First-principles data

Q: What does harmonic transition-state theory on RPBE//rev-vdW-DF2 give for the surface reaction CH₂CHCHCH(ads) + O(ads) → CHCHCHCH(ads) + OH(ads) on Ru(0001)?
A: The log10 of the forward rate constant in s⁻¹ (200 °C, per site at unit coverages) is -3.3, the log10 of the forward rate constant in s⁻¹ (300 °C, per site at unit coverages) is -0.5, the log10 of the forward rate constant in s⁻¹ (400 °C, per site at unit coverages) is 1.5 and the log10 of the backward rate constant in s⁻¹ (300 °C, per site at unit coverages) is 2.2.